DFT results

crystal & symmetry & measured & theory & remark & formation energy [eV per atom] \\
\hline
Y2Ni3SnGe4 & P-4m2 & - & BEEF-vdW & doubtful: it includes the strain energy of another functional's geometry & -0.50 \\
LiNiNO4 & Pnma & - & PBE+U & - & -1.22 \\
Cu2GeTe3 & Fdd2 & Cu2GeTe3 (phase not stated): formation enthalpy = -92 kJ/mol, or -0.159 eV/atom (298 K, EMF) & PET-OMAD-S (machine-learned potential) & - & -0.03 \\
MnCo7 & Im-3m & - & PET-OMat-S (machine-learned potential) & - & 0.07 \\
In2Al6As7Sb & P3m1 & - & PET-OMat-S (machine-learned potential) & - & -0.35 \\
C4H8N2S2 & C2/c & - & r²SCAN+rVV10+SOC & - & -0.01 \\
Ru4SiGe & Pmc21 & - & DFT (PBEsol) & - & -0.27 \\
GaBP2 & R3m & - & DFT (r2SCAN) & - & -0.24 \\